1. FeB-type LaSi [Pnma], neutral La vacancy, 32-atom cell, Si-rich: SevenNet-0 (machine-learned potential) defect formation energy 0.48 eV
2. trigonal Al2 C1 Hf4 N1 [P-3m1], V_N[0] center, 32-atom supercell, referenced to the pure elements: rev-vdW-DF2 (remark: doubtful: it includes the strain energy of another functional's geometry) defect formation energy 5.05 eV
3. orthorhombic Ag2 Ba1 S4 Ti1 [I222], Ti_Ag[0] center, 32-atom supercell, referenced to the pure elements: r2SCAN+D3(BJ) (remark: doubtful: it includes the strain energy of another functional's geometry) defect formation energy -0.71 eV
4. orthorhombic Ge1 O8 Si1 Sn2 [Immm], V_Sn[0] center, 24-atom supercell, referenced to the pure elements: SevenNet-l3i5 (machine-learned potential) defect formation energy 10.01 eV
5. TaNb3N4 [Pmm2], neutral Ta-on-Nb antisite (site 1 of 3), 32-atom cell, from the pure elements: RPBE (remark: doubtful: it includes the strain energy of another functional's geometry) defect formation energy 0.01 eV
6. rhombohedral In1 N5 Sc2 Y2 [R3m], Sc_Y[0] center (site 2 of 2), 30-atom supercell, referenced to the pure elements: PBE (remark: doubtful: it includes the strain energy of another functional's geometry) defect formation energy -0.50 eV
7. MgCdZnTe3 [P3m1], neutral Te vacancy (next to 4 Mg), 48-atom cell, from the pure elements: PET-OMAD-S (machine-learned potential) defect formation energy 3.28 eV
8. InGaNSb [R3m], neutral Ga interstitial, 28-atom cell, from the pure elements: PBEsol defect formation energy 1.40 eV
9. GaAlNP [Pmm2], neutral Ga-on-P antisite, 32-atom cell, from the pure elements: MACE-MPA-0 (machine-learned potential) defect formation energy 1.46 eV
10. YAl2 [Fd-3m], neutral Y vacancy, 24-atom cell, Al-rich: SCAN (remark: doubtful: it includes the strain energy of another functional's geometry) defect formation energy 0.45 eV
11. hexagonal Se1 Te1 V1 [P-6m2], Te_Se[0] center, 24-atom supercell, referenced to the pure elements: PET-OMat-S (machine-learned potential) (remark: doubtful: it includes the strain energy of another functional's geometry) defect formation energy 0.71 eV
12. trigonal Hf2 S1 Se3 [P3m1], V_Se[0] center (site 6 of 6), 36-atom supercell, referenced to the pure elements: MACE-MPA-0+D3(BJ) (machine-learned potential) defect formation energy 3.10 eV
13. orthorhombic Ge1 Si5 [Imm2], V_Si[0] center (next to 4 Si), Si-rich limit, 30-atom supercell: r2SCAN (remark: doubtful: it includes the strain energy of another functional's geometry) defect formation energy 4.17 eV
14. trigonal S1 Se1 W1 [P3m1], Se_S[0] center (site 3 of 4), 36-atom supercell, referenced to the pure elements: PET-OMat-S+D3(BJ) (machine-learned potential) defect formation energy 0.55 eV
15. monoclinic C5 Ge1 Si4 Sn2 [Cm], V_C[0] center (site 4 of 5), 36-atom supercell, referenced to the pure elements: r2SCAN defect formation energy 1.47 eV
16. CsAuBr3 perovskite [I4/mmm], V_Au[0] center (2-fold site), 30-atom supercell, referenced to the pure elements: MS2 (remark: doubtful: it includes the strain energy of another functional's geometry) defect formation energy 1.08 eV
17. GaAl5Sb6 [P3m1], neutral Sb vacancy (site 4 of 6), 48-atom cell, from the pure elements: PBEsol (remark: doubtful: it includes the strain energy of another functional's geometry) defect formation energy 2.53 eV
18. tetragonal Nb1 O2 [I4_1/a], V_Nb[0] center, Nb-rich limit, 24-atom supercell: WC (remark: doubtful: it includes the strain energy of another functional's geometry) defect formation energy 3.23 eV
19. TiHf3C3N [R3m], neutral Hf vacancy (site 1 of 3), 32-atom cell, from the pure elements: r2SCAN (remark: doubtful: it includes the strain energy of another functional's geometry) defect formation energy 8.90 eV
20. rhombohedral Se1 Te1 Zn2 [R3m], Te_Se[0] center, 28-atom supercell, referenced to the pure elements: PBEsol defect formation energy 0.45 eV
21. tetragonal Li1 Rh2 Si2 [P4/mbm], V_Si[0] center, 30-atom supercell, referenced to the pure elements: r2SCAN defect formation energy 1.06 eV
22. rock-salt ZrN [Fm-3m], V_N[0] center, N-rich limit, 32-atom supercell: MACE-MPA-0 (machine-learned potential) defect formation energy 2.98 eV
23. CdZn4SSe4 [Cm], neutral Se interstitial, 30-atom cell, from the pure elements: PBEsol defect formation energy 1.55 eV
24. TaTiSi2 [Cmmm], neutral Ti vacancy, 32-atom cell, from the pure elements: PBE defect formation energy 2.26 eV
25. Ru3CoAl6 [P3m1], neutral Al vacancy (site 2 of 6), 30-atom cell, from the pure elements: PET-OMat-S (machine-learned potential) defect formation energy 3.13 eV
26. triclinic As2 Ga7 P4 Sb1 [P1], V_Ga[0] center (next to 1 As, 1 P and 2 Sb), 28-atom supercell, referenced to the pure elements: revPBE+D3(BJ) (remark: doubtful: it includes the strain energy of another functional's geometry) defect formation energy 2.27 eV
27. NbSeTe [P-6m2], neutral O interstitial, 24-atom cell, from the pure elements: MACE-MPA-0 (machine-learned potential) (remark: doubtful: it includes the strain energy of another functional's geometry) defect formation energy -1.92 eV
28. rhombohedral N2 Ti1 Zr1 [R-3m], V_Ti[0] center, 28-atom supercell, referenced to the pure elements: PBE defect formation energy 2.89 eV
29. orthorhombic O4 Si1 Sn1 [Cmmm], Sn_Si[0] center, biaxial ε∥ = +0.8% on (001) ≡ {001}_tet, 24 atoms/cell, μi from the pure elements: PBEsol defect formation energy 3.24 eV
30. wurtzite AlAs [P6_3mc], V_Al[0] center, As-rich limit, 36-atom supercell: PET-OMat-S (machine-learned potential) defect formation energy 3.11 eV
31. tetragonal Cu2 F1 N1 [P-4m2], V_N[0] center, 32-atom supercell, referenced to the pure elements: PET-MAD-S 1.6 (machine-learned potential) defect formation energy -1.93 eV
32. cubic Ti3Sb, V_Ti[0] center, Ti-rich limit, 32-atom supercell: PET-OMat-S (machine-learned potential) defect formation energy 1.25 eV